Computed values

1. bare Al(111), F atom (in F5Mo; bonded to Mo) of the adsorbed product of the step MoF6 → MoF5* + F*, coverage 0.91 per nm²: PBEsol ΔSCF on r²SCAN+rVV10 geometries (remark: not checked against measurements; the product may have lower forms; a charge-transfer final state, so the main line may lie higher) F 1s binding energy plus the adsorbate-free surface's work function minus the 1s binding energy of F bonded to Mo in gaseous MoF6 -5.67 eV
2. surface reaction CH2NH_ads → CH2N_ads + H_ads on RhAl(110), Al/Rh termination: RPBE//rev-vdW-DF2 activation barrier relative to the adsorbed reactant 0.91 eV, Ea,app (from the gas-phase reactant) 0.37 eV
3. RuO2/Ru(10-15) adsorption system: rev-vdW-DF2 (remark: this method missed its lab check on binding energies) free energy of adsorption with harmonic vibrational contributions at 200 °C and 10 Pa -5.18 eV, free energy of adsorption with harmonic vibrational contributions at 300 °C and 10 Pa -4.90 eV, free energy of adsorption with harmonic vibrational contributions at 400 °C and 10 Pa -4.63 eV
4. methylated amorphous SiO2 (a model of SiOCH), with 2.8 Si-CH3 and 1.4 OH per nm², H2O adsorbed on a full inhibitor layer of bis(dimethylamino)dimethylsilane (bound by SiMe2(NMe2)2 + H* → SiC4H12N* + C2H7N; 0.7 per nm²), 1.45 nm² cell, gas at 10 Pa: transition-state theory on rev-vdW-DF2//r²SCAN+rVV10 (remark: r2SCAN+rVV10 missed its lab check on layers' densities and losses; one patch of a glass that a learned potential made; the slab may have a lower form) common logarithm of the fraction of sites occupied by the intact molecule at equilibrium at 250 °C, disregarding reactions -8.2
5. gas-phase dissociation ZrMeCl2 → ZrCl2 + CH3: r²SCAN-D4//ωB97X-D3(BJ) (remark: not checked against measurements) BDE at 0 K 2.98 eV
6. the gas-phase reaction Al(CH3)ClI → Al(CH3)I + Cl: a collision-limit estimate on CCSD(T)//PBE0-D3(BJ) with Lindemann falloff (remark: not checked against measurements) upper-limit log10 k (k in s⁻¹) at 300 °C with 100 Pa of N2 as bath gas -28.0
7. 2H-AlN, complex of a B-for-Al substitution and an Al vacancy, charge 0, spin 3/2, about C1 symmetry, nucleus: Al with 4 N at 1.86 to 1.91 Å, 5.28 Å from the atom with the most spin: PBEsol on HSE06 geometries (remark: the sign means little, as η is near 1) ²⁷Al quadrupolar coupling constant -3.06 MHz
8. clean (110)-oriented NiAl surface, Si atom (bonded to F and 3 C) of intact adsorbed SiMe3F, coverage 1.08 per nm²: PBEsol ΔSCF on r²SCAN+rVV10 geometries (remark: its lab check passed, but had no case like this; the hole is probably overscreened in this small cell) Si 2p3/2 BE (vs. EF, one-point calibration to experiment) 102.05 eV